Relaxed structures from a DFT study of the aqueous cleavage of the Si-H bond of Si(SiH3)3-H (a cluster model of silicon) by OH⁻; 1 further explicit water

They can include metastable forms and fragments. Learned potentials proposed many of the starting structures.

The reactants' complex (13 H, 2 O and 4 Si atoms, charge -1, singlet), relaxed in B3LYP-D4 in a continuum of water:
19
pbc="F F F"
Si -2.221 -0.513 -0.087
Si -0.087 -1.463 -0.313
Si 1.404 -0.854 1.395
Si 0.823 -0.859 -2.388
H -0.244 -2.947 -0.272
O -0.619 2.237 2.098
O 0.287 2.93 -0.17
H -2.724 -0.646 1.305
H -2.206 0.924 -0.457
H -3.167 -1.22 -0.994
H 1.935 0.514 1.174
H 0.752 -0.907 2.729
H 2.55 -1.803 1.397
H -0.074 -1.259 -3.505
H 1 0.617 -2.434
H 2.15 -1.497 -2.598
H 0.151 2.095 2.666
H -0.224 2.493 1.162
H 0.513 2.158 -0.708

The products' complex (13 H, 2 O and 4 Si atoms, charge -1, singlet), relaxed in B3LYP-D4 in a continuum of water:
19
pbc="F F F"
Si 0.839 0.319 -2.768
Si -0.049 0.308 -0.575
Si 1.208 1.949 0.574
Si 0.701 -1.744 0.336
H -1.247 0.5 2.886
O -1.64 0.52 -0.503
O -3.038 -1.354 0.659
H 0.257 -0.76 -3.619
H 0.582 1.606 -3.477
H 2.318 0.115 -2.759
H 0.893 1.989 2.032
H 0.955 3.323 0.048
H 2.674 1.7 0.452
H 0.36 -1.894 1.781
H 0.12 -2.926 -0.366
H 2.185 -1.863 0.227
H -2.492 -0.623 0.217
H -2.847 -1.26 1.603
H -1.778 0.096 3.253

An intermediate (13 H, 2 O and 4 Si atoms, charge -1, singlet), relaxed in B3LYP-D4 in a continuum of water:
19
pbc="F F F"
Si 1.387 2.284 -0.104
Si 0.617 -0.378 -0.448
Si -1.261 0.624 -1.394
Si 0.664 -0.303 1.883
H 1.926 -0.373 -1.164
O 0.182 -2.069 -0.79
O -2.149 -2.758 0.448
H 0.819 3.262 0.909
H 1.364 3.146 -1.354
H 2.864 2.351 0.242
H -2.338 -0.314 -1.847
H -0.905 1.437 -2.592
H -1.891 1.543 -0.406
H -0.415 0.6 2.377
H 0.442 -1.62 2.564
H 1.954 0.216 2.423
H -2.839 -2.396 -0.126
H 0.881 -2.715 -0.604
H -1.301 -2.538 -0.016

An intermediate (13 H, 2 O and 4 Si atoms, charge -1, singlet), relaxed in B3LYP-D4 in a continuum of water:
19
pbc="F F F"
Si -1.814 -2.049 1.098
Si -0.28 -0.461 0.305
Si -0.906 1.649 1.171
Si -0.39 -0.461 -2.057
H 1.723 2.264 -1.14
O 1.226 -0.923 0.851
O 3.13 0.766 0.078
H -1.838 -2.102 2.585
H -1.511 -3.414 0.589
H -3.174 -1.668 0.626
H -1.442 2.549 0.115
H 0.254 2.313 1.823
H -1.97 1.494 2.205
H -1.195 -1.619 -2.544
H 0.97 -0.585 -2.646
H -1.029 0.775 -2.583
H 1.987 -0.331 0.576
H 2.536 1.432 -0.471
H 3.723 0.371 -0.58
